First-principles data

* HI adsorbed at the bare (101) facet of anatase-phase TiO$_{2}$, coverage 0.86 per nm², reacted: split into I (on Ti) and H (on O), 1 I-H bond opened: rev-vdW-DF2//r2SCAN+rVV10 (remark: not checked against measurements; other products may be lower) reactive chemisorption energy, gas-phase reference (negative = exothermic) -0.89 eV
* acetic acid adsorbed on bare monoclinic HfO2(-111), coverage 0.76 per nm², reacted: split into C2H3O2 (on Hf) and H (on O), 1 O-H bond opened: ωB97M-V//r2SCAN+rVV10 (remark: other products may be lower) reactive chemisorption energy, gas-phase reference (negative = exothermic) -3.10 eV